Calculated properties

compound & space group & case & theory & result \\
\hline
InGa$_{2}$N$_{3}$ & Cm, no. 8 & (001) in-plane biaxial strain of -3%, no out-of-plane cell relaxation & PET-OMAD-S (machine-learned potential) & strain energy E$_{s}$ 28.12 meV per atom; mean in-plane stress σ$_{∥}$ (positive = tensile) -12.64 GPa \\
double perovskite Ba2ScNbO6 & Fm-3m & +1.6% biaxial strain in the (001) plane & PET-OMat-S+D3(BJ) (machine-learned potential) & strain energy E$_{s}$ 6.666 meV per atom; mean in-plane stress σ$_{∥}$ (positive = tensile) 4.542 GPa \\
Cu5NiSn2 & Pmm2 & +1.6% uniaxial strain along [010] & SevenNet-0 (machine-learned potential) & strain energy E$_{s}$ 0.807 meV per atom; longitudinal stress in uniaxial tension (+) or compression (−) 1.113 GPa \\
Cd$_{3}$SeTe$_{2}$ & P3m1, no. 156 & ε = +1% along [1-100], all other strain components zero & PET-MAD-S 1.6 (machine-learned potential) & strain energy E$_{s}$ 0.572 meV per atom; longitudinal stress in uniaxial tension (+) or compression (−) 0.570 GPa \\